Crystal & Case & Theory & Remark & Result \\
\hline
amorphous In-Zn oxide (In:Zn = 2:1) & O atom (bonded to 2 In and 2 Zn; 3.47 Å from the defect) at interstitial H (charge -1; as a hydroxyl; nearest metals In at 2.2 Å, In at 2.5 Å, Zn at 2.5 Å, In at 2.9 Å and Zn at 3.2 Å) & LAK on r2SCAN geometries & such values missed their lab check; a learned potential made the glass; it may ionize in a larger cell; metals trap two of the electrons, and in HSE06 such forms are almost never as stable as charge +1; the sign means little, as η is near 1 & ¹⁷O NMR quadrupolar coupling parameter C_Q 2.74 MHz \\
amorphous 2:1:3 indium-gallium-zinc oxide & O atom (bonded to 1 In and 4 Zn; 2.83 Å from the defect) at interstitial H (charge -1; as H on metal; nearest metals Zn at 1.7 Å, Zn at 1.9 Å, Zn at 2.5 Å, Zn at 2.8 Å and Zn at 3.1 Å) & DFT-r2SCAN & such values missed their lab check; a learned potential made the glass; usually not the lowest form at this charge; includes a lasting rearrangement of the glass & ¹⁷O NMR quadrupolar coupling parameter C_Q 1.71 MHz; electric field gradient asymmetry parameter 0.59 \\
amorphous In-Ga oxide (In:Ga = 1:2) & O atom (bonded to 3 Ga; 3.89 Å from the defect) at an O vacancy with one H 3.6 Å away (charge -1; as H on metal; the missing O was bonded to 1 In and 2 Ga; the metals nearest to the vacant site are In at 1.5 Å, Ga at 1.7 Å, In at 2.5 Å, Ga at 3.0 Å and Ga at 3.3 Å) & HSE06 on r2SCAN geometries & such values missed their lab check; a learned potential made the glass; metals trap two of the electrons, and in HSE06 such forms are almost never as stable as charge +1 & ¹⁷O NMR quadrupolar coupling parameter C_Q 6.02 MHz \\
amorphous In-Ga mixed oxide with a molar In-to-Ga ratio of 1:1 & O atom (bonded to 2 In and 1 Ga at 1.80 to 2.24 Å), defect-free, quenched sample 7 & LAK on r2SCAN geometries & such values missed their lab check; a learned potential made the glass & ¹⁷O NMR quadrupolar coupling parameter C_Q 4.46 MHz \\
amorphous In-Ga mixed oxide with a molar In-to-Ga ratio of 1:5 & O atom (bonded to 3 Ga; 2.59 Å from the defect) at an O vacancy holding two H (charge +2; as one H on metal and a hydroxyl; the missing O was bonded to 1 In and 2 Ga; nearest metals Ga at 1.8 Å, Ga at 1.9 Å, In at 2.3 Å, Ga at 3.1 Å and Ga at 3.3 Å) & HSE06 on r2SCAN geometries & such values missed their lab check; a learned potential made the glass & ¹⁷O NMR quadrupolar coupling parameter C_Q 5.65 MHz \\
amorphous In-Zn mixed oxide with a molar In-to-Zn ratio of 1:2 & O atom (of a hydroxyl; neighbours Zn at 2.05 Å (which has 4 O), Zn at 2.10 Å (5 O), In at 2.30 Å (6 O); H at 0.969 Å; 0.97 Å from the defect) at interstitial H (charge +1; as a hydroxyl; nearest metals Zn at 2.4 Å, Zn at 2.5 Å, Zn at 2.6 Å, Zn at 2.7 Å and In at 2.7 Å) & LAK on r2SCAN geometries & such values missed their lab check; a learned potential made the glass & ¹⁷O NMR quadrupolar coupling parameter C_Q -6.66 MHz; electric field gradient asymmetry parameter 0.41 \\
amorphous 1:4:1 indium-gallium-zinc oxide & O atom (bonded to 2 Ga and 1 Zn; to 1 In, 2 Ga and 1 Zn without the defect; 3.51 Å from the defect) at interstitial H (charge -1; as a hydroxyl; nearest metals Ga at 2.5 Å, Zn at 2.5 Å, Ga at 2.5 Å, Ga at 2.5 Å and Ga at 2.7 Å) & HSE06 on r2SCAN geometries & such values missed their lab check; a learned potential made the glass; metals trap two of the electrons, and in HSE06 such forms are almost never as stable as charge +1; includes a lasting rearrangement of the glass & ¹⁷O NMR quadrupolar coupling parameter C_Q 4.78 MHz \\
amorphous Ga-Zn oxide (Ga:Zn = 1:1) & O atom (bonded to 3 Zn at 1.90 to 1.92 Å), defect-free, quenched sample 3 & LAK on r2SCAN geometries & such values missed their lab check; a learned potential made the glass & ¹⁷O NMR quadrupolar coupling parameter C_Q 4.85 MHz \\
amorphous 1:1:4 indium-gallium-zinc oxide & O atom (bonded to 4 Zn; 2.53 Å from the defect) at an O vacancy with one H 4.2 Å away (charge -1; as H on metal; the missing O was bonded to 4 Zn; the metals nearest to the vacant site are Zn at 1.5 Å, Zn at 1.7 Å, In at 2.1 Å, Zn at 2.7 Å and Zn at 3.3 Å) & LAK on r2SCAN geometries & such values missed their lab check; a learned potential made the glass; it may ionize in a larger cell; metals trap two of the electrons, and in HSE06 such forms are almost never as stable as charge +1 & ¹⁷O NMR quadrupolar coupling parameter C_Q -1.18 MHz \\
amorphous In2O3 & O atom (bonded to 4 In; 3.95 Å from the defect) at an O vacancy holding two H (charge +2; as one H on metal and a hydroxyl; the missing O was bonded to 4 In; nearest metals In at 2.1 Å, In at 2.1 Å, In at 2.4 Å, In at 2.6 Å and In at 3.5 Å) & LAK on r2SCAN geometries & such values missed their lab check; a learned potential made the glass & ¹⁷O NMR quadrupolar coupling parameter C_Q 2.50 MHz \\
amorphous 4:1:1 indium-gallium-zinc oxide & O atom (bonded to 3 In and 1 Zn; to 3 In without the defect; 2.82 Å from the defect) at interstitial H (charge -1; as H on metal; nearest metals Zn at 1.7 Å, In at 1.8 Å, Ga at 2.8 Å, In at 3.3 Å and In at 3.4 Å) & DFT-r2SCAN & such values missed their lab check; a learned potential made the glass; usually not the lowest form at this charge & ¹⁷O NMR quadrupolar coupling parameter C_Q 2.90 MHz; electric field gradient asymmetry parameter 0.37 \\
amorphous Ga$_{2}$O$_{3}$ (a-Ga$_{2}$O$_{3}$) & O atom (bonded to 3 Ga; 2.82 Å from the defect) at interstitial H (charge -1; as a hydroxyl; nearest metals Ga at 2.4 Å, Ga at 2.5 Å, Ga at 2.6 Å, Ga at 2.6 Å and Ga at 2.9 Å) & DFT-r2SCAN & such values missed their lab check; a learned potential made the glass; metals trap two of the electrons; includes a lasting rearrangement of the glass & ¹⁷O NMR quadrupolar coupling parameter C_Q 5.26 MHz; electric field gradient asymmetry parameter 0.38 \\
amorphous 5:1:6 indium-gallium-zinc oxide & O atom (bonded to 1 In and 3 Zn; 2.85 Å from the defect) at interstitial H (charge -1; as H on metal; nearest metals Zn at 1.6 Å, Zn at 1.7 Å, In at 3.1 Å, In at 3.4 Å and Zn at 3.4 Å) & LAK on r2SCAN geometries & such values missed their lab check; a learned potential made the glass; usually not the lowest form at this charge; includes a lasting rearrangement of the glass & ¹⁷O NMR quadrupolar coupling parameter C_Q -2.33 MHz \\
amorphous 3:2:1 indium-gallium-zinc oxide & O atom (bonded to 2 In and 1 Ga at 1.82 to 2.22 Å), defect-free, quenched sample 6 & LAK on r2SCAN geometries & such values missed their lab check; a learned potential made the glass & ¹⁷O NMR quadrupolar coupling parameter C_Q 5.18 MHz \\
amorphous 1:2:1 indium-gallium-zinc oxide & O atom (bonded to 3 Ga and 1 Zn at 1.86 to 2.24 Å), defect-free, quenched sample 7 & LAK on r2SCAN geometries & such values missed their lab check; a learned potential made the glass & ¹⁷O NMR quadrupolar coupling parameter C_Q 3.25 MHz \\
amorphous 2:1:2 indium-gallium-zinc oxide & O atom (bonded to 2 In and 2 Zn; 3.76 Å from the defect) at an O vacancy with one H 3.2 Å away (charge -1; as H on metal; the missing O was bonded to 1 In, 1 Ga and 2 Zn; the metals nearest to the vacant site are Ga at 1.5 Å, In at 1.9 Å, Zn at 2.2 Å, In at 3.0 Å and In at 3.6 Å) & LAK on r2SCAN geometries & such values missed their lab check; a learned potential made the glass; metals trap two of the electrons, and in HSE06 such forms are almost never as stable as charge +1 & ¹⁷O NMR quadrupolar coupling parameter C_Q -1.77 MHz \\